Simulation summary

Q: What does r²SCAN give for a neutral Zr vacancy in Zr₄AuGa (P4/mcc, no. 124) (24-atom host supercell)?
A: The mean outward shift of the defect site's first shell of neighbours is -0.089 Å and the largest shift of a host atom is 1.436 Å.

Task: estimate the PET-OMAD-S (machine-learned potential) result for Cd2SnGePSb3 (P1).
Answer: shear modulus (Hill average) 20.21 GPa, Young's modulus (Hill average) 53.19 GPa, highest zone-centre vibration of the computed cell 324.6 cm⁻¹, energy of mixing from Cd2Sn2PSb3 and Cd2Ge2PSb3 in the C2 structure 1.867 meV/atom, Poisson's ratio (Hill average) 0.316 and longitudinal speed of sound in a polycrystal 3.656 km/s

Q: What does r²SCAN give for a neutral Pt vacancy (site 1 of 4) in YZr₂Pt₉ (P4/mmm, no. 123) (24-atom supercell, referenced to the pure elements)?
A: The formation energy is 2.0 eV.

Task: estimate the r2SCAN+rVV10 result for HfZr₂TiN₄ (P6̄m2, no. 187).
Answer: density of states within about 0.4 eV of the Fermi level 0.282 states/eV per atom

Task: estimate the r²SCAN result for an Ag dopant on a Hf site in HfNi₂Si₂ (I4/mmm, no. 139) (on 1 of 5 sublattice sites).
Answer: substitution energy 3.8 eV

Task: estimate the LDA result for YScZnIn (P4₂/mmc, no. 131).
Answer: density of states within about 0.4 eV of the Fermi level 0.718 states/eV per atom

Q: What does HSE06 give for Ca2Pt4GaSi3 (C222)?
A: The density of states within about 0.4 eV of the Fermi level is 0.397 states/eV per atom.

Q: What does HSE06 give for Hf₃ZrCN₂(112̄0) surface (R3m, no. 160) (film thickness 8.0 Å)?
A: The computed band gap is 0.0 eV.

Task: estimate the r2SCAN+D3(BJ) result for HfNbSn₂S₈ (Pm, no. 6).
Answer: lattice constant a 8.613 Å, lattice constant b 3.572 Å, lattice constant c 8.640 Å, density 4.794 g/cm³, mean distance to the nearest neighbour 2.516 Å and β of the conventional cell 94.18 °

Task: estimate the MACE-MPA-0 (machine-learned potential) result for Au₄Cu(101) surface (I4/mmm, no. 139) (film thickness 5.7 Å).
Answer: surface energy 0.7 J/m2
As measured, Cu0.2Au0.8 (alloy) has a mean surface energy of 1.14 J/m² (1123 K).

Q: What does HSE06 give for FeRhPd(100) surface (P4/nmm, no. 129) (film thickness 6.7 Å)?
A: The density of states within about 0.2 eV of the Fermi level is 0.364 states/eV per atom, the spin polarisation near the Fermi level is -38.33 % and the largest spin moment on one atom is 3.643 μB.

Q: What does vdW-DF3-opt2 give for a Br dopant on a Te site (site 1 of 2) in Cd₂Hg₂SeTe₃ (Pmm2, no. 25) (on 1 of 12 sublattice sites) (remark: doubtful: it includes the strain energy of another functional's geometry)?
A: The substitution energy is -0.5 eV.

Task: estimate the r²SCAN result for Mn₈Ge (I4/mmm, no. 139).
Answer: computed band gap 0.0 eV

Q: What does GGA-PBEsol give for a Bi dopant on a Ta site in M'-type GdTaO₄ (on 1 of 4 sublattice sites)?
A: The substitution energy is 7.6 eV.

Task: estimate the HSE06 result for a (110) thin film of CuAl₅ (approx. thickness: 9 Å, orientation: {111} (parent cubic basis)).
Answer: work function 3.9 eV

Task: estimate the HSE06 result for LaIrAl(010) surface (Pnma, no. 62) (film thickness 6.4 Å).
Answer: computed band gap 0.0 eV

Q: What does HISS+SOC give for BaCuBSe₃ (C2/m, no. 12)?
A: The computed smallest direct gap is 2.166 eV.

Task: estimate the HSE06 result for Zr₂Ti₂CrN₅ (I4/mmm, no. 139) (remark: doubtful: it includes the strain energy of another functional's geometry).
Answer: formation energy -1.5 eV/atom

Task: estimate the HSEsol result for a neutral Ga vacancy in GaAl₃PSb₃ (R3m, no. 160) (32-atom host supercell).
Answer: density of states within about 0.4 eV of the Fermi level 0.237 states/eV per atom

Q: What does GGA-PBEsol give for MnRh₂Al (Fm3̄m, no. 225)?
A: The density of states within about 0.4 eV of the Fermi level is 0.575 states/eV per atom, the spin polarisation near the Fermi level is 80.02 % and the largest spin moment on one atom is 3.381 μB.

Q: What does r²SCAN give for a neutral P vacancy in NaBeP (P63/mmc) (54-atom cell)?
A: The mean outward shift of the defect site's first shell of neighbours is -0.001 Å and the largest shift of a host atom is 0.031 Å.

Q: What does GGA-PBEsol give for a neutral N vacancy (next to 2 Ga and 2 In) in In₂GaAlN₄ (Amm2, no. 38) (32-atom supercell, referenced to the pure elements)?
A: The formation energy is 2.1 eV.

Q: What does GGA-PBEsol give for Sr₆NbO₈ (I4/mmm, no. 139)?
A: The density of states within about 0.4 eV of the Fermi level is 0.387 states/eV per atom.

Task: estimate the AK13 result for a Ba dopant on a K site in KV₃O₈ (P2₁/m, no. 11) (on 1 of 4 sublattice sites).
Answer: net spin moment of the cell 1 μB and largest spin moment on one atom 0.841 μB